First-principles data

* (Li, V)-codoped w-AlN with Li on 4.17% and V on 4.17% of cation sites, fully relaxed, single Al44Li2V2N48 SQS, single domain: r2SCAN meta-GGA (remark: the same calculation in r2SCAN+rVV10 missed its lab check) piezoelectric strain constant d33 6.0 pm/V, piezoelectric strain constant d31 -2.3 pm/V, piezoelectric strain constant d15 -2.2 pm/V, d33,f with in-plane substrate clamping, along c 4.60 pm/V
* tetragonal BaTiO3(001) thin film (space group P4mm) with rhodium (001) top and bottom electrodes shorted together, 16 cation planes thick, ending in TiO2 below and BaO above, fcc Rh strained to fit the film, abrupt single-domain model, polarized toward the top interface: LDA on r2SCAN+rVV10 geometries (remark: the same calculation in HSE06 missed its lab check; a band edge may be pinned at the Fermi level) electron Schottky barrier height with polarization pointing away from the interface 0.29 eV, EC − EF at the interface that the polarisation points towards 0.55 eV, hole Schottky barrier height with polarization pointing away from the interface 1.50 eV, EF − EV at the interface that the polarisation points towards 1.24 eV